DFT results

Calculations on the thermal ALD cycle MoO2Br2 / purge / SiH(CH3)3 / purge for Mo on Mo(110) (doses: 10 Pa for 2 s then 100 Pa for 10 s, with 5 s purges) with a mean-field microkinetic model on RPBE//rev-vdW-DF2 (worse than guessing on published processes) (remark: this model missed its lab check; some by-products' volatility is assumed; saturation is unsure, as dense layers rebuild the surface; no growth of Mo, with solid C favoured; that may be false, as this functional puts deposition too far uphill; not yet steady) yield a net Mo growth per cycle (400 °C) of 0.12 atoms/nm².